| Crystal | Symmetry | Functional | Incompressibility [GPa] |
|---|---|---|---|
| Ni6SnAs | P4/mmm | DFT-r2SCAN | 196 |
| SrCaPtGa | Amm2 | DFT-r2SCAN | 39 |
| hexagonal AlSrSi | #187 | DFT-r2SCAN | 56 |
| BaPd2Bi2 | P21/m | r2SCAN+rVV10 | 72 |
| trigonal CaSr2Te3 | #164 | r2SCAN+rVV10 | 38 |
| VFeRuGa | F-43m | DFT-r2SCAN | 194 |
| La2NiN2 | I4/mmm | DFT-r2SCAN | 118 |
| CdAu2F8 | P4/mcc | DFT-r2SCAN | 26 |